{"formula": "gaseous Ti(tBu)Cl3⁻", "case": "doublet, anion of: (tert-butyl)trichlorotitanium", "xc": "ωB97X-D3(BJ)", "Ti-C distance (center to ligand) [Å]": 2.104, "shortest Ti-Cl distance (center to ligand) [Å]": 2.304, "longest Ti-Cl distance (center to ligand) [Å]": 2.317, "smallest C-Ti-Cl angle [degrees]": 100, "largest C-Ti-Cl angle [degrees]": 109, "smallest Cl-Ti-Cl angle [degrees]": 110}
{"formula": "gaseous Ti(CF3)Cl3", "xc": "PBE0-D3(BJ)", "Ti-C distance (centre to ligand) [Å]": 2.132, "Ti-Cl distance (centre to ligand) [Å]": 2.158, "intrinsic atomic orbital charge on the central Ti [e]": 1.19, "Bader charge on the central Ti [e]": 2.02}